DFT results

Compound	Space group	Case	Functional	Remark	Result
SrNiGe	Pnma	geometry optimized at the r²SCAN level, axis convention b < a < c	r2SCAN	-	mean Fermi velocity v$_F$ 3.26 ×10⁵ m/s
Y-doped wurtzite Zn$_{0.67}$Mg$_{0.33}$O with Y on 8.33% of cation sites and charge-compensating vacancies on 4.17% of cation sites	-	fully relaxed, single Zn$_{26}$Mg$_{16}$Y$_4$O$_{48}$ SQS	r²SCAN+rVV10	not checked against measurements	k_t² 14.8 %
Ir	Fm-3m	F migration by the interstitial mechanism	r²SCAN+rVV10 + harmonic transition-state theory on rescaled r²SCAN geometries and vibrations	not checked against measurements; most of the impurity would be trapped at vacancies, so a measured diffusivity would be lower	log₁₀[D(100 °C)/(m² s⁻¹)] -27.1; log₁₀[D(400 °C)/(m² s⁻¹)] -17.7; log₁₀[D(800 °C)/(m² s⁻¹)] -13.3; diffusion activation energy Q (from the slope of the Arrhenius plot at 400 °C) 1.57 eV; log₁₀[D₀/(m² s⁻¹)] at 400 °C -6.0
amorphous ternary oxide containing indium and zinc in a mole ratio of 1 to 3	-	Zn atom (bonded to 4 O; 2.74 Å from the defect) at interstitial H (charge -1; as H on metal; nearest metals Zn at 1.6 Å, Zn at 1.7 Å, In at 2.7 Å, Zn at 2.7 Å and In at 2.8 Å)	LAK on r²SCAN geometries	such values missed their lab check; a learned potential made the glass; usually not the lowest form at this charge; the sign means little, as η is near 1	⁶⁷Zn quadrupole coupling constant (C_Q) 27.1 MHz
elementary step CH$_2$CHCHCH$_2$* + O* → CH$_2$CHCHCH* + OH* on Ru(10$\bar{1}$5)	-	-	RPBE//rev-vdW-DF2	-	activation barrier from reactants adsorbed at infinite separation 2.22 eV
(0001) surface of LaF$_3$	-	reaction La* + 3 F* + 3 C2H6(g) → La vacancy + La(C2H5)3(g) + 3 HF(g) at a top La atom (originally bonded to 9 F), surface unit cell of 1.33 nm²	RPBE//r²SCAN+rVV10	r2SCAN+rVV10 missed its lab check on which materials etch	ΔE$_{overall}$ per atom removed 11.51 eV
O$_2$/CoSi(100) with mixed Co/Si termination	-	-	rev-vdW-DF2	this method missed its lab check; some starts fell apart, so it may be short-lived	adsorption energy ΔE$_{ads}$ (exothermic negative) -2.32 eV; formation energy (reference species: H$_2$O(g), H$_2$(g)) 2.53 eV
P21/c ZrO$_2$ with 6.25% of the cations replaced by Sc, charge-balanced by O vacancies at 1.56% site concentration	-	fully relaxed, single Zr$_{30}$Sc$_2$O$_{63}$ SQS	LDA	not checked against measurements	relative energy with respect to the ferroelectric Pca2_1 phase -39.4 meV per formula unit
reaction Al(C2H5)2(EtCp)* → Al(C2H5)(EtCp)* + C2H5* on Al/Co-terminated CoAl(110)	-	-	harmonic transition-state theory on optB88-vdW//rev-vdW-DF2	the same calculation in rev-vdW-DF2 missed its lab check on barriers; the program warned about an electronic state	log10(k$_{rev}$/s⁻¹) at 300 °C, per site at unit coverages 8.5
gas-phase elimination of an atomic oxygen anion from P(O)H$_2$⁻ to leave PH$_2$	-	-	ωB97M-V//ωB97X-D3(BJ)	not checked against measurements	0 K dissociation energy 5.03 eV
GaCl on clean Cu(111)	-	molecular adsorption, coverage 1.14 nm⁻²	r²SCAN+rVV10	this method missed its lab check	adsorbate binding energy E$_b$ (more negative = stronger binding) -1.88 eV
α-cristobalite SiO2(101) with 4.9 single silanols per nm²	-	band of the wag of CH2 bonded to C and Si (mixed with the rock of CH3 bonded to C; one mode per cell) at the reacting site after the step O-H* + Si(nPr)(OMe)3 → O-Si(nPr)(OMe)2* + MeOH, 1.6 nm² cell	r²SCAN+rVV10	such values missed their lab check in r2SCAN+rVV10; the product may have lower forms	wave number (harmonic) 1238 cm^-1
short-circuited Mo(110)/Hf$_{0.5}$Zr$_{0.5}$O$_2$(001)/Mo(110) capacitor with a polar Pca2_1 film	-	8 cation planes thick, ordered alloy, bcc Mo strained to fit the film, abrupt single-domain model, polarization counted from cubic fluorite, with 1 O removed for each outermost cation at its top interface, at the bottom electrode	TASK on r²SCAN+rVV10 geometries	the same calculation in r2SCAN+rVV10 missed its lab check; includes any change in the interface's bonding	n-type Schottky barrier for P away from the electrode relative to P toward it -0.13 eV
hydroxylated monoclinic ZrO2(-111), with 4.5 bridging OH per nm²	-	reaction O-Hf(C5H5)(NMe2)2* + H2O → O-Hf(C5H5)(NMe2)(OH)* + HNMe2 (co-reactant's ligand exchange; following O-H* + HfCp(NMe2)3 → O-Hf(C5H5)(NMe2)2* + HNMe2; the grafted Hf is bonded to two O of the surface), 1.33 nm² cell	r²SCAN+rVV10	-	Hf-O bond length of the newly formed bond in the product 2.11 Å
amorphous In-Ga-Zn-O (In:Ga:Zn = 3:2:1)	-	In atom (bonded to 5 O; 2.84 Å from the defect) at an O vacancy (charge +2; the missing O was bonded to 2 In, 1 Ga and 1 Zn; nearest metals Zn at 2.5 Å, In at 2.8 Å, Ga at 2.8 Å, In at 3.3 Å and In at 3.5 Å)	r2SCAN	such values missed their lab check, which had only other elements; a learned potential made the glass; includes a lasting rearrangement of the glass	¹¹⁵In quadrupolar coupling constant C_Q -397 MHz; EFG tensor asymmetry 0.09
HfO$_2$ on the In-terminated InP(001) surface	-	P atom (bonded to 4 In at 2.58 to 2.67 Å; 1.8 Å into the InP from the interface) in a stack	HSE06	one small model of the interface	IAO-derived net atomic charge q(P) in the ground state -0.38 e
the aqueous equilibrium [Mn(H2O)6]²⁺ + HO2⁻ ⇌ [Mn(HO2)(H2O)5]⁺ + H2O	-	ligand, in any protonation state: peroxide	PBE0-D3(BJ)/SMD//B3LYP-D4 with 12 explicit outer waters	the same calculation in ωB97M-V/SMD missed its lab check; the method's mean absolute error on like measurements is 2.2 log units	log10 of the stability constant at 25 °C 3.0
gaseous TeH(NEtMe)	-	name: (ethylmethylamido)hydridotellurium	PBE0-D3(BJ)//ωB97X-D3(BJ)	not checked against measurements	VIE 8.18 eV; electron affinity (adiabatic, anion in loosely held pieces) 0.79 eV; vertical detachment energy of the anion (weakly bound fragments) 2.34 eV
clean (010)-oriented NiSi surface (Pnma convention, b shorter than a and c)	-	C atom (bonded to 3 H and Ga, and to Ni of the surface) of intact adsorbed GaMe3, adsorption density 0.89 nm⁻²	r²SCAN on r²SCAN+rVV10 geometries	the thin slab distorts; the surface is metastable, as it has a lower form; at best metastable, as a reacted form is lower	initial-state Bader charge of C (no core hole) -0.34 e; Q$_{Bader}$ of C (final state, incl. core-hole charge) -1.19 e; increase in the adsorbate's Bader electron population with the core hole (an overestimate of the charge transfer) 0.56
Si(100)-(2×1), with one F on each dimer atom	-	etch step (*Si)2(*SiF)Si• + PF5(g) → (*Si)2(*SiF)SiF + PF4(g) (the dangling bond taking F from PF5), 1.18 nm² cell	r²SCAN+rVV10	its electronic state is in doubt; the path was followed in a higher electronic state	difference in zero-point energy between the transition state and the adsorbed state (TS minus adsorbed) 0.00 eV
elementary step MoF$_2$* + H* → MoF* + HF* on Mo(110)	-	-	harmonic transition-state theory on RPBE//rev-vdW-DF2	a lower path, on which other bonds change too, may exist	log10 of the forward reaction rate per site in s⁻¹ at unit coverages and 200 °C -7.2; log10 of the forward reaction rate per site in s⁻¹ at unit coverages and 300 °C -3.4; log10 of the forward reaction rate per site in s⁻¹ at unit coverages and 400 °C -0.8; log10(k$_{rev}$/s⁻¹) at 300 °C, per site at unit coverages 8.6
surface reaction WHO2Cl(ads) + H(ads) → WO2Cl(ads) + H2(ads) on W(110)	-	-	harmonic transition-state theory on rev-vdW-DF2	this method missed its lab check on barriers; probably too high; only an estimate, as no saddle converged	log10 of the forward reaction rate per site in s⁻¹ at unit coverages and 200 °C -2.5; log10 of the forward reaction rate per site in s⁻¹ at unit coverages and 300 °C 0.7; log10 of the forward reaction rate per site in s⁻¹ at unit coverages and 400 °C 3.0; log10(k$_{rev}$/s⁻¹) at 300 °C, per site at unit coverages 4.6
metathesis reaction AlCl3 + Si2H6 → AlHCl2 + SiH3SiH2Cl in the gas phase	-	-	CCSD(T)//ωB97X-D3(BJ)	not checked against measurements	ΔH$_r$(T = 298 K) 63.1 kJ mol⁻¹
an O vacancy near the interface of amorphous Al2O3 on amorphous InGaZn4O7	-	0.2 Å into the amorphous InGaZn4O7 from interface 2, total charge +2, reaction: H in the O vacancy + H on a nearby anion → the vacancy + H2	HISS	one path at one site in one model; not checked against measurements	forward reaction barrier 0.91 eV; E$_{TS}$ − E$_{FS}$ 0.94 eV; ΔE = E$_{final}$ − E$_{initial}$ -0.03 eV
I⁺ loss from the rearranged gas-phase TeI$_4$⁺ ion to give TeI$_3$	-	-	ωB97M-V//ωB97X-D3(BJ)	not checked against measurements	0 K dissociation energy 3.41 eV
lone In atom on free-standing graphene with a 4-vacancy cluster comprising one C site and its three adjacent sites	-	-	r²SCAN+rVV10	this method missed its lab check	E$_{ads}$ at the most favorable site, referenced to the isolated atom, positive for binding 2.41 eV; most favourable site energy per In atom relative to bulk In 0.24 eV; energy of the lowest-energy site referenced to the adatom on the pristine sheet -1.47 eV
gaseous PCl2(OEt)	-	name: dichloro(ethoxy)phosphine	binary-encounter-Bethe (BEB) theory on Hartree-Fock orbitals with an ωB97M-V threshold	not checked against measurements	maximum of the total ionization cross section σ$_{ion}$(E) for electron collisions 15.3 Å²; peak position of the electron-impact ionization cross section 76 eV
a-HfO$_2$ with a surface OH coverage of 6.7 per nm²	-	tetrakis(tert-butoxo)hafnium adsorbed on a full inhibitor layer of trimethoxy(propyl)silane (bound by Si(nPr)(OMe)3 + H* → SiC5H13O2* + CH4O; 2.5 per nm²), less one molecule per cell,, 1.19 nm² surface unit cell	optB88-vdW//r²SCAN+rVV10	not checked against measurements; crowded by its periodic images; one patch of a glass that a learned potential made	molecular adsorption energy (negative if bound) -1.58 eV
gas-phase dissociative ionization e⁻ + ZnH(NEtMe) → ZnH⁺ + NEtMe + 2 e⁻	-	-	PBE0-D3(BJ)//ωB97X-D3(BJ)	not checked against measurements	E$_{th}$ (thermochemical, 0 K) 10.76 eV
the aqueous cleavage of the Ga-N bond of Ga(OH)2(H2O)-NH2 (a cluster model of GaN) by HBr	-	3 further explicit waters, etchant at 1 mol/L, its parts already together, a path on which the metal first binds the new group	LC-ωPBE-D3(BJ)/SMD//B3LYP-D4	this method missed its lab check; includes the metal's uptake of water; the metal may hold too few waters	ΔG of the reactant complex vs. separated reactants (25 °C) -16.7 kJ mol⁻¹; Gibbs free energy change at 25 °C from the separated reactants to transition state 1 (Ga-Br bond-forming step) -8.9 kJ mol⁻¹; Gibbs free energy of the intermediate (bond intact, new non-water ligand on the metal) relative to the separated reactants at 25 °C -23.9 kJ mol⁻¹; G$_{rel}$(TS2) at 25 °C (Ga–N bond rupture, isolated reactants = 0) 19.9 kJ mol⁻¹; ΔG(separated reactants → product complex) at 25 °C -27.9 kJ mol⁻¹
Hf(NMe2)4 adsorbed on θ-TaN(0001), with a full layer of NH in the places of the next N	-	molecular adsorption, coverage 1.12 nm⁻²	r²SCAN+rVV10	an idealized termination	distortion energy of the surface on adsorption 0.02 eV; E(adsorbate in adsorbed geometry) − E(relaxed free adsorbate) 0.13 eV; interaction energy (E$_{int}$) of the distorted fragments, adsorbate and surface -1.03 eV; nonlocal dispersion component of E$_{ads}$ -0.84 eV
polar Pca2₁ phase of Hf$_{0.5}$Zr$_{0.5}$O$_2$ with 6.25 cat.% Ga and compensating vacancies on 1.56% of O sites	-	epitaxial constraint: polar phase (001), biaxial strain +3%, orientation of lowest energy for this phase, 1 SQS, Hf$_{15}$Zr$_{15}$Ga$_2$O$_{63}$	r²SCAN+rVV10	-	effective coordination of O atoms 3.2; mean O bond length 2.125 Å